Within PBEsol, rhombohedral RhMg (R$\bar{3}$m) is found to have a Debye temperature Θ$_D$ from the average sound velocity of 405.0 K.

Within r²SCAN, rhombohedral AuAlS$_2$ (R$\bar{3}$m) is found to have a Debye temperature Θ$_D$ from the average sound velocity of 289.8 K.

Within PBEsol, orthorhombic TiRhPtAu (Pmmm) is found to have a Debye temperature Θ$_D$ from the average sound velocity of 369.5 K.

monoclinic Zn$_3$STe$_2$ (Cc) was studied in PET-OMAD-S (machine-learned potential), where its Debye temperature Θ$_D$ from the average sound velocity equals 254.0 K.

tetragonal ordered Sr$_{0.25}$Ca$_{0.75}$S (P4/mmm) was studied in BEEF-vdW, where its Debye temperature Θ$_D$ from the average sound velocity equals 407.0 K.

rhombohedral Sc$_2$SbSe (R$\bar{3}$m) was studied in LDA, where its Debye temperature Θ$_D$ from the average sound velocity equals 356.4 K.

Within PBEsol, tetragonal Ta$_2$AuMg (P4/mmm) is found to have a Debye temperature Θ$_D$ from the average sound velocity of 223.3 K.

Within PET-OMAD-S (machine-learned potential), monoclinic Sn$_3$Ge$_3$S$_4$Te$_2$ (Cm) is found to have a Debye temperature Θ$_D$ from the average sound velocity of 210.5 K.

rhombohedral LaPd$_2$Al (R$\bar{3}$m) was studied in PBEsol, where its Debye temperature Θ$_D$ from the average sound velocity equals 252.2 K.

rhombohedral Sr$_2$PdPt (R3m) was studied in HSE06, where its Debye temperature Θ$_D$ from the average sound velocity equals 129.2 K.

Sr4PbSe5 (I4/m) was studied in PBEsol, where its Debye temperature Θ$_D$ from the average sound velocity equals 244.5 K.

Sc2AlN3 (Pmmm) was studied in PBEsol, where its Debye temperature Θ$_D$ from the average sound velocity equals 946.8 K.

orthorhombic ordered BaZn$_2$CdAl$_{0.5}$Ga$_{0.5}$ (Amm2) was studied in PBEsol, where its Debye temperature Θ$_D$ from the average sound velocity equals 231.9 K.

Within PBEsol, rhombohedral Y$_2$InO (R$\bar{3}$m) is found to have a Debye temperature Θ$_D$ from the average sound velocity of 358.8 K.

Ta5Sn (Cmmm) was studied in HSE06, where its Debye temperature Θ$_D$ from the average sound velocity equals 290.8 K.

Within r²SCAN, beta-copper aluminum dioxide is found to have a Debye temperature Θ$_D$ from the average sound velocity of 464.6 K.

Within PBEsol, tetragonal SrWS$_4$ (I4$_1$/a) is found to have a Debye temperature Θ$_D$ from the average sound velocity of 186.0 K.

orthorhombic Zr$_2$Al$_3$Ge (Pmm2) was studied in PBEsol, where its Debye temperature Θ$_D$ from the average sound velocity equals 380.6 K.

Within PBEsol, CoCu3Al2 (Cmmm) is found to have a Debye temperature Θ$_D$ from the average sound velocity of 427.5 K.

tetragonal HfZrZnIn (P4mm) was studied in PBEsol, where its Debye temperature Θ$_D$ from the average sound velocity equals 279.9 K.

trigonal ordered Sc$_{0.5}$Ga$_{0.25}$Al$_{0.25}$N (P3m1) was studied in LDA+SOC, where its Debye temperature Θ$_D$ from the average sound velocity equals 573.5 K.

monoclinic Cu$_2$ZnPbO$_4$ (C2/m) was studied in PBEsol, where its Debye temperature Θ$_D$ from the average sound velocity equals 293.7 K.

trigonal Mg$_3$Cd$_2$ZnSe$_6$ (P3m1) was studied in PBEsol, where its Debye temperature Θ$_D$ from the average sound velocity equals 213.7 K.

NbTaMo4 (Cmmm) was studied in PBEsol, where its Debye temperature Θ$_D$ from the average sound velocity equals 412.2 K.

Within PBEsol, Mg4BeSe2Te3 (Imm2) is found to have a Debye temperature Θ$_D$ from the average sound velocity of 222.7 K.

Within PBEsol, tetragonal Mg$_2$PtPd (P4/mmm) is found to have a Debye temperature Θ$_D$ from the average sound velocity of 318.4 K.

monoclinic Bi$_8$PdRh$_3$ (C2/m) was studied in PET-MAD-S 1.6 (machine-learned potential), where its Debye temperature Θ$_D$ from the average sound velocity equals 96.49 K.

orthorhombic ordered AlP$_{0.5}$As$_{0.5}$ (Pmn2$_1$) was studied in PET-OMAD-S (machine-learned potential), where its Debye temperature Θ$_D$ from the average sound velocity equals 423.5 K.

monoclinic VW$_2$ (C2/m) was studied in PBEsol, where its Debye temperature Θ$_D$ from the average sound velocity equals 366.0 K.

monoclinic Mg$_2$RuInGa$_2$ (C2/m) was studied in SevenNet-0 (machine-learned potential), where its Debye temperature Θ$_D$ from the average sound velocity equals 222.0 K.

orthorhombic LaZn$_3$ (Pmmn) was studied in PBEsol, where its Debye temperature Θ$_D$ from the average sound velocity equals 241.9 K.

CsSnP (R3m) was studied in PBEsol, where its Debye temperature Θ$_D$ from the average sound velocity equals 200.3 K.